Calculated properties

Task: estimate the LDA result for CoCuFe2 [P2/m] (+1.2% biaxial strain in the (001) plane).
Answer: electronic DOS in a window of about ±0.2 eV centered on the Fermi energy 0.840 states/eV per atom, mean Fermi velocity ⟨vF⟩ 3.033 10⁵ m/s, spin polarization P close to the Fermi level -56.24 %, maximum atom-resolved spin moment 2.554 Bohr magnetons, total energy per atom referenced to zero strain 4.175 meV atom⁻¹ and average in-plane stress (tensile positive) 4.863 GPa

Task: estimate the PBE result for AuPd [R-3m] (+2.4% uniaxial strain along [1-100], other dimensions held) (remark: doubtful: the average over energy may be far from the value at the Fermi level itself, and can even change the other way).
Answer: electronic DOS in a window of about ±0.2 eV centered on the Fermi energy 0.674 states/eV per atom

Task: estimate the revTPSS result for ordered CuTe0.5Se0.5 [P-6m2].
Answer: electronic DOS in a window of about ±0.2 eV centered on the Fermi energy 0.570 states/eV per atom and mean Fermi velocity ⟨vF⟩ 6.167 10⁵ m/s

Q: What does PBE give for AuPdSn2 [P-3m1]?
A: The electronic DOS in a window of about ±0.2 eV centered on the Fermi energy is 0.387 states/eV per atom and the mean Fermi velocity ⟨vF⟩ is 8.966 10⁵ m/s.

Task: estimate the revPBE result for rock-salt mercury sulfide [Fm-3m] (on the lattice of CdS).
Answer: electronic DOS in a window of about ±0.2 eV centered on the Fermi energy 0.394 states/eV per atom, mean Fermi velocity ⟨vF⟩ 4.810 10⁵ m/s, G_Hill 24.08 GPa, polycrystalline Young's modulus (Hill) 65.98 GPa, single-crystal elastic constant C44 21.43 GPa and vt (polycrystal) 1.622 km s⁻¹
When unstrained HgS (cinnabar, P3121) is measured, the transverse speed of sound is 1.27 km/s.

Q: What does r2SCAN give for a sheet of MoReSe4 (+0.8% uniaxial strain in its plane, at right angles to a shortest lattice vector)?
A: The electronic DOS in a window of about ±0.2 eV centered on the Fermi energy is 0.460 states/eV per atom.

Task: estimate the PBEsol result for BCPd4 [I422] (on the lattice of Ni4BC).
Answer: electronic DOS in a window of about ±0.2 eV centered on the Fermi energy 0.290 states/eV per atom

Q: What does PBEsol give for AlBSb2 [R3m] (+1.5% biaxial strain in the (0001) plane)?
A: The electronic DOS in a window of about ±0.2 eV centered on the Fermi energy is 0.047 states/eV per atom, the total energy per atom referenced to zero strain is 4.156 meV atom⁻¹ and the average in-plane stress (tensile positive) is 1.910 GPa.

Q: What does PBEsol give for Be2PtRu [P4/mmm] (+1.2% shear strain between [100] and [001])?
A: The electronic DOS in a window of about ±0.2 eV centered on the Fermi energy is 0.594 states/eV per atom, the mean Fermi velocity ⟨vF⟩ is 4.950 10⁵ m/s, the total energy per atom referenced to zero strain is 0.539 meV atom⁻¹ and the shearing stress is 1.340 GPa.

Q: What does PBE give for Co2Rh [P-3m1]?
A: The electronic DOS in a window of about ±0.2 eV centered on the Fermi energy is 1.253 states/eV per atom, the mean Fermi velocity ⟨vF⟩ is 3.158 10⁵ m/s, the spin polarization P close to the Fermi level is -46.04 % and the maximum atom-resolved spin moment is 1.810 Bohr magnetons.

Q: What does r2SCAN give for Al2CHf4N [P-3m1]?
A: The electronic DOS in a window of about ±0.2 eV centered on the Fermi energy is 0.348 states/eV per atom.

Q: What does vdW-DF-C09 give for In2O3S3V2 [C2]?
A: The electronic DOS in a window of about ±0.2 eV centered on the Fermi energy is 0.419 states/eV per atom, the spin polarization P close to the Fermi level is 82.31 % and the maximum atom-resolved spin moment is 1.776 Bohr magnetons.

Task: estimate the PBEsol result for BaGa8Sc [C2/m] (remark: doubtful).
Answer: electronic DOS in a window of about ±0.2 eV centered on the Fermi energy 0.385 states/eV per atom

Q: What does r2SCAN give for NbO6RuSr2 [I4/m]?
A: The electronic DOS in a window of about ±0.2 eV centered on the Fermi energy is 0.305 states/eV per atom, the spin polarization P close to the Fermi level is -99.81 % and the maximum atom-resolved spin moment is 0.800 Bohr magnetons.

Task: estimate the AM05 result for AuNi7 [Fm-3m].
Answer: electronic DOS in a window of about ±0.2 eV centered on the Fermi energy 1.727 states/eV per atom, spin polarization P close to the Fermi level -80.74 % and maximum atom-resolved spin moment 0.669 Bohr magnetons

Q: What does PBEsol give for CdNiTe2 [R-3m] (on the lattice of MnNiTe2)?
A: The electronic DOS in a window of about ±0.2 eV centered on the Fermi energy is 0.487 states/eV per atom and the mean Fermi velocity ⟨vF⟩ is 7.034 10⁵ m/s.